RPBE + harmonic transition-state theory on rescaled r²SCAN geometries and vibrations run on additional O atom in a-Ru70Ta30, mean over cells, no tunneling (remark: not checked against measurements; a most stable site has a host atom moved to another place, and a lower one may have been missed; for H in metallic glasses such barriers are mostly above the measured ones; a learned potential made the glass; may be off by several orders of magnitude) finished: log10 of the diffusivity in m²/s (25 °C) = -36.9, log10 of the diffusivity in m²/s (100 °C) = -30.8, log10 of the diffusivity in m²/s (400 °C) = -20.1